First-principles data

At the r2SCAN+rVV10 level, tetrakis(dimethylamido)hafnium adsorbed on a full inhibitor layer of acetic acid (bound by AcOH + OH* → C2H3O2* + H2O; 5.6 per nm²), less one molecule per cell, on Cu<sub>2</sub>O(100) slab with 5.6 bridge-bonded OH per nm² (native Cu oxide model) (1.43 nm² supercell) shows a shortest distance from the molecule's N to the surface's H of 1.53 Å, a shortest distance from the molecule's Hf to an inhibitor's O of 2.27 Å, a height of the precursor's Hf above the undisturbed layer's top heavy atom of 0.8 Å and a net Bader charge of the adsorbed molecule of 0.10 e.